Tm-Ir compound Tm5Ir3 (P6_3/mcm, #193), Ir-193 Moessbauer spectrometry by DFT-r2SCAN => isomeric shift of iridium referred to Ir metal 2.41 mm/s
Mn-Ir compound Mn3Ir (P6_3/mmc, #194), Ir-193 Moessbauer spectrometry by DFT-r2SCAN => isomeric shift of iridium referred to Ir metal 0.91 mm/s
Sc-Rh-Ir-Sn compound ScRhIrSn (I-4m2, #119), Ir-193 Moessbauer spectrometry by DFT-r2SCAN => isomeric shift of iridium referred to Ir metal -0.30 mm/s
BaIr2Zn3 (Cmcm), 193Ir Mössbauer spectrum by DFT-r2SCAN => isomeric shift of iridium referred to Ir metal -0.01 mm/s
yttrium iron iridium boride (Y2Fe3Ir2B4) (Fmmm, #69), Ir-193 Moessbauer spectrometry by DFT-r2SCAN => isomeric shift of iridium referred to Ir metal 0.28 mm/s
Y-Ir-Al compound YIr2Al5 (Immm, #71), Ir-193 Moessbauer spectrometry by DFT-r2SCAN => isomeric shift of iridium referred to Ir metal 1.32 mm/s
NiIr (Pnma), 193Ir Mössbauer spectrum by DFT-r2SCAN => isomeric shift of iridium referred to Ir metal 0.64 mm/s
MgZrIrPt (I-4m2), 193Ir Mössbauer spectrum by DFT-r2SCAN => isomeric shift of iridium referred to Ir metal 0.73 mm/s